Calculated properties

GaScInN3 (P2/m) by HSE06 -> theoretical E_g (direct) 1.698 eV